Calculated properties

amorphous InGaZnO4 (cooled at 270 K/ps), O atom (bonded to 1 In, 2 Ga and 1 Zn at 1.85 to 2.17 Å), defect-free, quenched sample 3 / HSE06 on r2SCAN geometries (remark: such values missed their lab check; a learned potential made the glass) / ¹⁷O quadrupole coupling C_Q (eQV_zz/h): 2.02 MHz